Calculated properties

Q: What does MS2 give for Ag9In5 intermetallic in P3m1 (remark: doubtful)?
A: The density of states within about 0.4 eV of the Fermi level is 0.317 states/eV per atom.

Task: estimate the r2SCAN+D3(BJ) result for a sheet of niobium telluride NbTe2 in P6_3/mmc (3-layer).
Answer: mean distance to the nearest neighbour 2.794 Å, height between the outermost atoms 17.18 Å and mean spacing of the layers 6.766 Å

Q: What does HISS give for the (100) surface plane of ordered In0.8Ga0.2As in I-4 (slab thickness = 14.2 Å)?
A: The ionization potential is 5.1 eV.

Q: What does vdW-DF-cx give for S_Te in InAgSeTe in R3m (1 out of 7) (remark: doubtful: it includes the strain energy of another functional's geometry)?
A: The substitution energy is -0.8 eV.

Task: estimate the HISS result for the (10-10) surface of LaNiIn in P-62m (19.2 Å film).
Answer: work function 2.7 eV

Q: What does r²SCAN give for Ba3SrSn2O8 in Cm?
A: The formation energy is -2.6 eV per atom.

Task: estimate the PBEsol result for a neutral Sr vacancy in SrRuCuO5 in C2/c (32-atom cell, from the pure elements).
Answer: formation energy 7.5 eV

Task: estimate the LDA result for Ba4CaZn intermetallic in P4/mmm.
Answer: density of states within about 0.4 eV of the Fermi level 1.177 states/eV per atom

Q: What does PBEsol give for the palladium indium germanide Pd7InGe2 in I4/mmm (remark: without LO-TO splitting)?
A: The highest zone-center phonon frequency is 246 cm⁻¹.

Task: estimate the HSE06 result for S_Te in CdCu2GeSe3Te in Cm (1 out of 4) (remark: doubtful: it includes the strain energy of another functional's geometry).
Answer: substitution energy -0.4 eV

Task: estimate the HSE06 result for Mg2GeO4 in Pbam.
Answer: computed smallest direct gap 5.409 eV
In the lab, Mg2GeO4 (spinel, Fd-3m) shows an optical gap of 5.1 eV (film, spectroscopic ellipsometry).

Q: What does HSEsol give for a (111) film of Mn3Rh intermetallic (thickness ≈ 8 Å)?
A: The density of states within about 0.2 eV of the Fermi level is 0.771 states/eV per atom.

Q: What does PBEsol+DMFT give for VPt3 intermetallic in Pm-3m?
A: The largest lasting moment of a d shell in the paramagnet is 1.344 μB and the largest instantaneous moment of a d shell is 2.214 μB.

Task: estimate the rev-vdW-DF2 result for the (110) surface plane of ZrPdIn2 intermetallic in P4/mmm (slab thickness = 9.1 Å).
Answer: work function 4.3 eV

Q: What does SCAN+rVV10 give for Nb16CuPt in Cmmm (remark: doubtful: it includes the strain energy of another functional's geometry)?
A: The energy of mixing from Nb8Pt and Nb8Cu in the Fmmm structure is 1.156 meV/atom.

Task: estimate the optB88-vdW result for the (100) surface plane of Sn2Pb3S4Se in I4mm (slab thickness = 6.2 Å) (remark: doubtful: it includes the strain energy of another functional's geometry).
Answer: surface energy 0.6 J/m²

Q: What does DD-r2SCANH give for the cesium rubidium bismuth oxide CsRbBi2O5 in P1?
A: The computed band gap is 2.9 eV.

Task: estimate the HSE06 result for Mg6S4TeSe in P1.
Answer: computed band gap 3.5 eV

Task: estimate the HSE06 result for the (010) surface plane of rubidium silver chloride Rb2AgCl7 in C2/m (slab thickness = 13.7 Å).
Answer: electron affinity 6.0 eV

Q: What does r²SCAN give for Nb_Co in L12 Co3V (1 out of 24)?
A: The density of states within about 0.4 eV of the Fermi level is 0.873 states/eV per atom.

Q: What does HSE06 give for Ca2SnO4 in Pbam?
A: The formation energy is -2.6 eV per atom.

Q: What does r²SCAN give for Au_Zn× in Y4Au3Zn intermetallic in P4/mmm (32 atoms/cell)?
A: The mean outward shift of the defect site's first shell of neighbours is -0.002 Å and the largest shift of a host atom is 0.129 Å.

Q: What does HSE03 give for Pt_Pd in PdCuZn2 intermetallic in P4/mmm (1 out of 8)?
A: The density of states within about 0.4 eV of the Fermi level is 0.289 states/eV per atom.

Task: estimate the HISS result for N_i× in Ti2Ni intermetallic in I4/mcm (24 atoms/cell).
Answer: density of states within about 0.4 eV of the Fermi level 0.761 states/eV per atom